Calculated properties

Formula, Space group, System, Functional, Remark, Result
NiLuC2, Amm2, r2SCAN-optimized geometry with lattice parameters a < b < c, r2SCAN with spin–orbit coupling + Boltzmann transport with a constant mean free path, the same calculation in r2SCAN missed its lab check; the lattice has imaginary phonons at 295 K in one or more functionals; a component's sign depends on the scattering that is assumed; so anisotropic that a polycrystal's value can lie far from the mean, ordinary Hall effect (OHE) coefficient in a weak a-axis magnetic field at 295 K (negative for electrons) 26.8 ×10⁻¹⁰ m³/C; ordinary Hall coefficient for B ∥ b and ω_cτ ≪ 1 at 295 K (R_H < 0 for electrons) -2.44 ×10⁻¹⁰ m³/C; low-field ordinary Hall coefficient R_H at 295 K for B ∥ c -1.12 ×10⁻¹⁰ m³/C; direction-averaged ordinary low-field Hall coefficient R_H at 295 K (negative for electrons) 7.75 ×10⁻¹⁰ m³/C
sinoite (Si2ON2), -, Zn_Si, DD-RSH-CAM, the carriers may be the host's own; a charge may not be stable; the host's gap may be too wide, (+4/+2) level relative to the valence band maximum 0.68 eV; (+4/+2) level's depth below the conduction band minimum 7.43 eV
GaSb, F-43m, "substitutional S on the Sb site at the (111) intrinsic stacking fault, in the q = +1 charge state", HSE06 on r2SCAN geometries, not checked against measurements, "dopant segregation energy at the site closest to the fault plane, taken from the side of the polar fault with the lower dopant energy, negative values meaning segregation is favored -0.004 eV"
the aqueous cleavage of the Si-H bond of Si(OSiH3)(SiH3)(OH)-H (a cluster model of silicon with oxygen) by water, -, "3 further explicit waters, in pure water, an alternative to the lowest path found, associative path", DLPNO-CCSD(T)/CBS//B3LYP-D4 plus ωB97M-V/SMD solvation, this method missed its lab check, activation free energy at 25 °C (largest rise from the reactants or any earlier minimum) 107.7 kJ mol⁻¹
diamond cubic Si, Fd-3m, "Al on Si's site next to B on Si's site, charge -1, C3v symmetry", r²SCAN, -, "mean bond length d_B–Si from the defect B to its 3 nearest Si atoms (64-atom host supercell, 1×1×1 k-mesh) 2.053 Å; length of the Al–B bond at the defect center in a supercell of 64 lattice sites with single-k-point sampling 2.246 Å; total spin magnetic moment 1 μB"
free-standing α-PbO2-type (Pbcn) SnO2(110) slab with 5 cation layers, -, "indices in the a, b, c = 4.7, 5.7, 5.2 Å setting, adsorbate-free", r2SCAN+rVV10, not checked against measurements, average metal–oxygen bond distance for surface O bonded to 2 cations 2.00 Å; mean Bader charge of 2-coordinate oxygen at the surface -1.19 e; average metal–oxygen bond distance for surface O bonded to 3 cations 2.06 Å; mean Bader charge of 3-coordinate oxygen at the surface -1.27 e
antipolar orthorhombic (Pbca) Hf0.5Zr0.5O2 with uncompensated vacancies on 1.56% of the O sites, -, "clamped to the polar phase's (001) plane at -2% biaxial strain, in its own lowest orientation, one quasi-random Hf16Zr16O63 cell", r²SCAN, not checked against measurements, "shortest axis of the pseudocubic unit cell 4.951 Å; pseudocubic lattice parameter b_pc, with a_pc ≤ b_pc ≤ c_pc 5.158 Å; longest edge of the pseudocubic cell 5.253 Å"
WSi2, I4/mmm, "C11b phase, under uniaxial tensile stress along [110]", r²SCAN, -, strain energy at 1% tensile strain 2.0 meV/atom; strain energy at 2.5% tensile strain 11.9 meV/atom; strain energy at 5% tensile strain 44.5 meV/atom; strain energy at 7.5% tensile strain 93.6 meV/atom; strain energy at 10% tensile strain 155.5 meV/atom
hafnon (HfSiO4), -, As_O, r²SCAN, -, number of unpaired electrons (q = +5) 0.0; number of unpaired electrons (q = +3) 0.0; number of unpaired electrons (q = +2) 1; number of unpaired electrons (q = +1) 0.0; number of unpaired electrons (q = 0) 1; number of unpaired electrons (q = -1) 0.0
TaC, Fm-3m, Pt_i, RPBE on r2SCAN geometries, not checked against measurements; it pushes an atom of C off its site, "dissolution energy of Pt, referenced to bulk Pt 8.43 eV"
RhSi, Pnma, "Si_i, most favourable hollow-site position identified, excluding dumbbell configurations", r²SCAN, -, relaxation volume in a 96-site supercell 14.8 Å^3; QTAIM charge of the Si interstitial atom 0.73 e
amorphous InGaZnO4 (a-InGaZnO4), -, "O atom (bonded to 1 In, 1 Ga and 1 Zn; 3.70 Å from the defect) at an O vacancy holding one H (charge +1; as H on metal; the missing O was bonded to 2 In and 1 Zn; nearest metals In at 2.1 Å, In at 2.1 Å, Zn at 2.3 Å, Ga at 2.9 Å and Zn at 3.1 Å)", r²SCAN, "not checked against measurements; a learned potential made the glass; the structure isn't a minimum in HSE06; without the cell's charged background, about 0.2 eV higher per unit of positive charge; with the core hole its sign may differ", initial-state O 1s core-level binding energy shift relative to the O average in the defect-free film -0.80 eV; initial-state chemical shift of the O 1s XPS binding energy from the same atom's defect-free value 0.08 eV
ZnO, -, -, rev-vdW-DF2, has imaginary modes, "highest phonon wavenumber, LO-TO splitting not included 547 cm⁻¹; zero-point vibrational energy 0.056 eV/atom; lattice vibrational entropy at T = 298 K per mol of formula units 46.2 J/(mol K)"
oxygen vacancy near the a-Al2O3/a-In3GaZn2O8 interface, -, "3.2 Å deep in the a-Al2O3 layer measured from interface 1, bonded to 3 Al", HSE06, one site in one model; one charge is only metastable; not converged with the cell's size; a lower structure may be missing; this method missed its lab check, "E_t − E_v (+2/0), a-Al2O3 3.54 eV; CTL (+2/0) depth below the a-Al2O3 CBM 1.89 eV"
SiO2 on Si(001) (model 2), -, Si atom (bonded to 3 O at 1.63 to 1.66 Å and 1 Si at 2.42 Å; 0.0 Å from the defect's centre; at the interface) at a Si dangling bond (backed by two O and one Si) (charge +1; at the interface) in a stack, PBEsol ΔSCF on HSE06 geometries, atoms' shifts narrowly missed their lab check; one small model of the interface; the defect has rebonded away from its first site; the frozen core made Si's shifts 12% too large in test molecules, "Si 2p BE shift vs. the same atom without the defect 0.89 eV; initial-state part of the defect-induced Si 2p BE shift (same atom, with vs. without the defect) 0.90 eV; final-state relaxation contribution to the Si 2p BE shift vs. the same atom with no defect -0.01 eV"
3-layer MoSe2 with AbA BcB AbA stacking, -, "registry given bottom first, anions in caps, symmetric dual-gate FET doping, electronic T = 300 K, frozen ions", r2SCAN+rVV10, not checked against measurements, n_1/n_tot (layers numbered from the bottom) at electron doping n_tot = 1×10¹³ cm⁻² 0.32; n_2/n_tot (layers numbered from the bottom) at electron doping n_tot = 1×10¹³ cm⁻² 0.36; n_3/n_tot (layers numbered from the bottom) at electron doping n_tot = 1×10¹³ cm⁻² 0.32; n_1/n_tot (layers numbered from the bottom) at electron doping n_tot = 3×10¹³ cm⁻² 0.35; n_2/n_tot (layers numbered from the bottom) at electron doping n_tot = 3×10¹³ cm⁻² 0.29; n_3/n_tot (layers numbered from the bottom) at electron doping n_tot = 3×10¹³ cm⁻² 0.35